r²SCAN+rVV10 on rescaled PBEsol geometries predicts that the solute element Mo at the (111)-oriented free surface of copper in Fm-3m, no. 225 ((332) vicinal, no reconstruction, step B (close-packed, triangular microfacet), 11.7 Å terraces, 1 Mo/7.6 Å of step) (remark: not checked against measurements; a single point with large forces left, so relaxing it would change the energy; relaxed with another moment than this method's; a lower electronic state may be missing) has an E_terrace − E_step (total energies at the most stable site of each kind, positive if the step is preferred) of 0.26 eV, a ΔE_step per unit step length (Mo, terrace → step) of -35 meV/Å, a log₁₀ of the step/terrace Boltzmann population ratio per site at 25 °C (lowest-energy site of each, dilute limit) of 4.4, a log₁₀ of the step/terrace Boltzmann population ratio per site at 200 °C (lowest-energy site of each, dilute limit) of 2.8 and a log₁₀ of the step/terrace Boltzmann population ratio per site at 400 °C (lowest-energy site of each, dilute limit) of 2.0.
r²SCAN + Boltzmann transport gives fcc rhodium (111) surface with 14.0 oxygen atoms per square nanometer, deposited at random sites and annealed (mean value from 2 model surfaces, 100 Å² per periodic surface cell) (remark: this method missed its lab check; some of the deposited atoms didn't stay) a drift-momentum loss fraction 1 − p on electron scattering (specular = 0) of 0.880 and a surface-scattering contribution to the resistivity–thickness product per surface, thick-film limit of 4.56 μΩ cm nm.
DFT-PBEsol predicts that the Ca vacancy on Ca-terminated I4/mmm Al4Ca(001) (ideal cut, lowest-energy termination) (remark: the same calculation in r2SCAN missed its lab check on pure metals' adatoms; this ideal face wouldn't be stable in equilibrium) has an activation energy for migration of 1.47 eV.
r²SCAN on HSE06 geometries predicts that interstitial Ti in wurtzite GaN in P63mc (charge +2, spin 1, about C3v symmetry, nucleus: N with 4 Ga at 1.91 to 1.95 Å, 4.14 Å from the atom with the most spin, mean of 3 alike) (remark: in a test radical the isotropic part was over 25% off the all-electron value) has a ¹⁴N isotropic hyperfine coupling constant of 1.82 MHz and an axial part b of the ¹⁴N hyperfine interaction (A∥ = a_iso + 2b) of 0.14 MHz.